Calculated properties

A surface W atom (bonded to 10 W, and to Al of the adsorbate; level with the adsorbate-free surface's top heavy atom; one of 2 alike) beside the adsorbed product of the step AlMe2(OiPr) → AlMe(OiPr)* + Me* on bare (110)-oriented tungsten surface (coverage 0.88 × 10¹⁴ cm⁻²) was studied in r²SCAN+rVV10 (remark: the product may have lower forms), where its length of the shortest tungsten–tungsten bond equals 2.67 Å, its length of the longest tungsten–tungsten bond equals 3.25 Å and its W–Al(ads) bond length equals 2.65 Å.